Calculated properties

r²SCAN gives Ir (iridium) (space group R3̄m, no. 166) a DOS near EF (about ±0.2 eV) of 1.008 states/eV per atom and a ⟨vF⟩ of 5.641 10⁵ m/s.

BLYP gives the (100) surface of CaRuNiSi2 (space group I-4m2) (4.0 Å film) (remark: doubtful) a DOS near EF (about ±0.2 eV) of 0.710 states/eV per atom.